Calculated properties

| Crystal | System | Functional | Remark | Net s spin on the atom (in its PAW sphere) [electrons] |
|---|---|---|---|---|
| a-InGaZnO4 at a low density of 5.24 g/cm³ | H atom (neighbours Ga at 1.72 Å (which has 4 O), Zn at 1.74 Å (3 O); nearest O at 2.48 and 2.61 Å) at an O vacancy holding one H (charge 0; as H on metal; the missing O was bonded to 2 Ga and 1 Zn; nearest metals Ga at 1.7 Å, Zn at 2.0 Å, Ga at 2.3 Å, Zn at 3.0 Å and Zn at 3.4 Å) | HSE06 on r2SCAN geometries | a learned potential made the glass; it may ionize in a larger cell; this form is never the stable one in HSE06 | 0.002 |